DFT results

* tetragonal Sn3Si in P-4m2, (100) in-plane biaxial strain of -4.5%, no out-of-plane cell relaxation: PET-OMAD-S (machine-learned potential) strain energy 46.99 meV/atom, mean in-plane stress σ_∥ (positive = tensile) -5.997 GPa
* NbP in I41md, -3% biaxial strain in the (110) plane: RPBE strain energy 40.67 meV/atom, mean in-plane stress σ_∥ (positive = tensile) -14.21 GPa
* Li2RhAl in F-43m, +2.4% uniaxial strain along [110]: MACE-MPA-0 (machine-learned potential) strain energy 2.766 meV/atom, σ (uniaxial, tension positive) 2.754 GPa
* NiAs-type aluminum phosphide, (0001) in-plane biaxial strain of +1%, no out-of-plane cell relaxation: PET-OMat-S (machine-learned potential) strain energy 2.487 meV/atom, mean in-plane stress σ_∥ (positive = tensile) 2.228 GPa
* monoclinic Zn6S2Se3Te in Cm, uniaxial strain ∥ [010]: -3.6%: Stillinger-Weber (force field) strain energy 9.029 meV/atom, σ (uniaxial, tension positive) -3.488 GPa
* orthorhombic CsNaCd8Bi6 in Pmmm, (001) in-plane biaxial strain of +1.5%, no out-of-plane cell relaxation: PET-OMat-S (machine-learned potential) strain energy 1.836 meV/atom, mean in-plane stress σ_∥ (positive = tensile) 0.565 GPa
* orthorhombic Ga4As3Bi in Pmm2, -1.5% isotropic strain within the (001) plane: SevenNet-0 (machine-learned potential) strain energy 2.285 meV/atom, mean in-plane stress σ_∥ (positive = tensile) -0.959 GPa
* orthorhombic BaSrZn2O2S2 in Amm2, (001) in-plane biaxial strain of -2.25%, no out-of-plane cell relaxation: PET-OMat-S+D3(BJ) (machine-learned potential) strain energy 10.41 meV/atom, mean in-plane stress σ_∥ (positive = tensile) -4.235 GPa
* cubic AlB3P4 in P-43m, uniaxial strain ∥ [111]: +1.5%: MACE-MPA-0 (machine-learned potential) strain energy 1.695 meV/atom, σ (uniaxial, tension positive) 2.718 GPa
* Ge3Si3N8 in Pm, +1.6% biaxial strain in the (001) plane, other dimensions held: PET-OMAD-S (machine-learned potential) strain energy 8.686 meV/atom, mean in-plane stress σ_∥ (positive = tensile) 7.398 GPa
* monoclinic Hf2ZrTiS8 in P2/m, +4.5% strain along the [010] axis, no transverse cell relaxation: PET-OMat-S+D3(BJ) (machine-learned potential) strain energy 17.17 meV/atom, σ (uniaxial, tension positive) 5.647 GPa
* W3MoO12 in P4/mmm, -1.2% biaxial strain in the (110) plane: DFT-PBEsol strain energy 5.923 meV/atom, mean in-plane stress σ_∥ (positive = tensile) -5.552 GPa